Q: What does HSE give for the (Sc_Hf + Ta_Hf) complex in monoclinic hafnia (charge +1, spin 1/2, about C1 symmetry, nucleus: Hf with 7 O at 2.04 to 2.24 Å, 2.24 Å from the atom with the most spin) (remark: the isotropic part lacks core polarization)?
A: The principal component of A(¹⁷⁷Hf) with the smallest absolute value is -13.1 MHz, the ¹⁷⁷Hf HFC principal value Aii (second largest in magnitude) is -13.9 MHz and the ¹⁷⁷Hf A-tensor eigenvalue of largest magnitude is -15.4 MHz.